Simulation summary

Q: What does DFT-PBEsol give for the MoSi2 (210) surface (C11b structure, unreconstructed, vicinal to (110)) (remark: not checked against measurements)?
A: The surface formation energy is 2.70 J m-2.

Q: What does LAK on r2SCAN geometries give for an O atom (bonded to 2 In and 1 Ga; to 3 In and 1 Ga without the defect; 3.15 Å from the defect) at an O vacancy holding two H (charge 0; as two H on metals; the missing O was bonded to 2 In, 1 Ga and 1 Zn; nearest metals Zn at 2.0 Å, Ga at 2.4 Å, In at 2.5 Å, In at 2.5 Å and Ga at 3.3 Å) in amorphous InGaZnO4 of low density (4.75 g/cm³) (remark: such values missed their lab check; a learned potential made the glass)?
A: The ¹⁷O NMR quadrupolar coupling parameter C_Q is 1.63 MHz.

Q: What does rev-vdW-DF2 give for the transition state for diffusion of B into the Rh(111) surface (1.8 B atoms/nm², between its most stable site on the surface and that up to 2.15 Å deep)?
A: The maximum host-atom displacement is 1.11 Å and the host strain energy E_strain is 1.94 eV.

Q: What does r2SCAN+rVV10 give for a 6-atom Ru cluster on Co(0001) (unreacted with the surface) (remark: this method missed its lab check; a larger cell may hold a lower, longer shape; its magnetic state differs between methods)?
A: The energy of the heaped or upright form less the flat-lying form is 1.21 eV.

Task: estimate the rev-vdW-DF2 result for AlHCl2 adsorbed on the Al/Sc termination of Al3Sc(111).
Answer: shortest adsorbate-surface Al-Al bond length 2.70 Å, minimum adsorbate–surface Al–Sc distance 2.82 Å, minimum adsorbate–surface Cl–Al distance 2.69 Å, minimum adsorbate–surface H–Sc distance 2.03 Å, maximum Al-Cl bond length within the adsorbate 2.23 Å and Al–H bond length in the adsorbate 1.67 Å

Q: What does binary-encounter-Bethe (BEB) theory on Hartree-Fock orbitals with an ωB97M-V threshold give for gaseous As(NMe2)2 (name: bis(dimethylamido)arsenic) (remark: not checked against measurements)?
A: The total ionisation cross section σ_ion for 50 eV electrons is 18.3 Å², the total ionisation cross section σ_ion for 70 eV electrons is 19.3 Å², the total ionisation cross section σ_ion for 100 eV electrons is 18.7 Å², the total ionisation cross section σ_ion for 200 eV electrons is 14.7 Å², the total ionisation cross section σ_ion for 500 eV electrons is 8.56 Å² and the total ionisation cross section σ_ion for 1000 eV electrons is 5.17 Å².

Q: What does DFT-PBEsol give for Al2O3 (No. 167) (corundum-type structure, in uniaxial strain normal to (10-10), lateral lattice held)?
A: The true tensile stress at 14.4% strain is 36.6 GPa, the true tensile stress at 15% strain is 36.3 GPa, the true tensile stress at 15.8% strain is 35.5 GPa, the true tensile stress at 16.5% strain is 35.1 GPa and the true tensile stress at 18% strain is 33.3 GPa.

Q: What does PBE0-D3(BJ) give for the gas-phase reaction CoBr2 + NH3 → CoBr(NH2) + HBr (remark: not checked against measurements)?
A: The molar enthalpy of reaction, Δ_rH_m, at 298 K is 113.8 kJ/mol and the reaction entropy change at 298 K, 1 bar is 22 J/(mol K).